compound, symmetry, system, method, remark, result, expt.
PbSi7C2, "Cm, #8", -, GGA-PBEsol, -, density of electronic states g(E) within roughly 0.2 eV on either side of the Fermi level 0.077 states/eV per atom, -
Fe2S3N, "C2/m, #12", C2/m order with 0% unlike pairs, HSE, -, density of electronic states g(E) within roughly 0.4 eV on either side of the Fermi level 0.081 states/eV per atom; spin polarization near the Fermi level 0.26 %; maximum local spin moment 1.780 Bohr magnetons, -
wurtzite cadmium sulfide, "P6_3mc, #186", -, GGA-PBEsol, -, harmonic average of the effective mass of holes over crystal directions 0.325 mₑ, hole mass 0.8 m_e (wurtzite)
CoPdHf3Si4, "Cm, #8", -, PET-OMat-S (machine-learned potential), -, volume per atom 15.8 Å³/atom, -
BeHgGe2P4, "I-4, #82", -, GLLB-SC, -, calculated electronic band gap 1.53 eV, -
Hg2AgSb, "Amm2, #38", -, r²SCAN, doubtful, volume per atom 28.7 Å³/atom, -
ScAl2BN4, "R3m, #160", -, PET-MAD-S 1.6 (machine-learned potential), -, volume per atom 10.3 Å³/atom, -
SnGeTe3, "P-31m, #162", -3% biaxial strain in the (0001) plane, SCAN, -, density of electronic states g(E) within roughly 0.2 eV on either side of the Fermi level 0.303 states/eV per atom, -
NiMoO3, "R-3, #148", -, WC, -, calculated electronic band gap 0.00 eV, -
Ca2TiSe4, "Cmmm, #65", -, SevenNet-l3i5 (machine-learned potential), without LO-TO splitting, highest optical phonon frequency at Γ 242 cm-1, -
CrRh12Zn3, P4/mmm, -, HSE, -, magnetization M 0.14 Bohr magnetons per atom, -
MnWN2, "P6_3/mmc, #194", -, SevenNet-0 (machine-learned potential), -, B0 257 GPa, -
MgErNi4, F-43m, -, GGA-PBEsol, -, density of electronic states g(E) within roughly 0.2 eV on either side of the Fermi level 1.701 states/eV per atom; spin polarization near the Fermi level -54.73 %; maximum local spin moment 2.620 Bohr magnetons, -
antiperovskite Ti3AlN, -, +1.2% uniaxial strain along [001], BLYP, -, stress along the uniaxial loading direction (positive for tension) -0.323 GPa, -
C38H40Cl6N6O2S2, "P-1, #2", at 2 GPa, PET-OMAD-S+D3(BJ) (machine-learned potential), -, lowest q = 0 optical phonon frequency ν_opt (minus sign if imaginary) 35.76 cm-1, -
AgPtIn3, "P2/m, #10", -, GGA-PBEsol, -, density of electronic states g(E) within roughly 0.2 eV on either side of the Fermi level 0.255 states/eV per atom, -
trirutile Ta2VO6, -, +2% biaxial strain in the (100) plane, r2SCANh, not the ground state, maximum local spin moment 2.541 Bohr magnetons, -
Ba4PbO5, I4, -, GGA-PBEsol, -, volume per atom 20.3 Å³/atom, -
CdHg2ZnTe4, "P-4m2, #115", -, HSE, -, stiffness matrix element C33 56.05 GPa; stiffness matrix element C44 23.25 GPa; Poisson's ratio (Hill) 0.322; aggregate compressional wave velocity VP 3.100 km s⁻¹; vt (polycrystal) 1.589 km s⁻¹; ΘD (elastic) 164.2 K, -
Ca2MgTe3, "Immm, #71", -, HSE, -, calculated electronic band gap 2.41 eV, -
Al2B5N4Sb3, "R3m, #160", -, SOGGA, -, density of electronic states g(E) within roughly 0.4 eV on either side of the Fermi level 0.224 states/eV per atom, -
Zn4SeSTe2, Fmm2, -, HSE, -, E − E(I-4 ordering) 16.10 meV atom⁻¹, -
α-SrSiO3, C2/c, -1.2% uniaxial strain along [010], HSE, -, calculated minimum direct energy gap 6.492 eV, -
Tl2IrBr5, "P4/mmm, #123", -, MACE-MPA-0 (machine-learned potential), -, G_VRH 4.94 GPa; isotropic Young's modulus in the Voigt–Reuss–Hill (VRH) scheme 13.04 GPa; stiffness matrix element C11 23.74 GPa; stiffness matrix element C12 0.41 GPa; stiffness matrix element C13 5.18 GPa; stiffness matrix element C33 48.29 GPa, -
FeIr3, "Pm-3m, #221", -, HSE, not the ground state; doubtful, volume per atom 13.1 Å³/atom, -
CoPt, "Pmma, #51", at 20 GPa, GGA-PBEsol, -, B0 347 GPa, -
FeNb2S6, Cm, -1.6% uniaxial strain along [010], vdW-DF-C09, doubtful, harmonic average of the effective mass of holes over crystal directions 2.394 mₑ, -
Cu5FCl4, "I4/mmm, #139", -, SevenNet-l3i5+D3(BJ) (machine-learned potential), -, volume per atom 16.0 Å³/atom, -
Zr2CrAg, P4/mmm, +1% biaxial strain in the (001) plane, r²SCAN, -, density of electronic states g(E) within roughly 0.2 eV on either side of the Fermi level 0.943 states/eV per atom; Fermi velocity averaged over the Fermi surface 3.198 10⁵ m/s; elastic strain energy 1.393 meV atom⁻¹; average in-plane stress (σxx + σyy)/2 (tensile > 0) 0.896 GPa, -
HfPtGe, "P6_3mc, #186", -, WC, doubtful: it includes the strain energy of another functional's geometry, heat of formation -0.91 eV/atom, -
IrYF6, "R-3, #148", -, mBEEF, -, volume per atom 15.4 Å³/atom, -
K2NaSmCl6, "Fm-3m, #225", -, GGA-PBEsol, -, volume per atom 30.0 Å³/atom, -